With r2SCAN, we obtain for Zn2GeSiN4 (No. 4) (temperature: 1000) a κL,c(1000 K) from DFT (r2SCAN) + phonon BTE of 10.89 W m-1 K-1.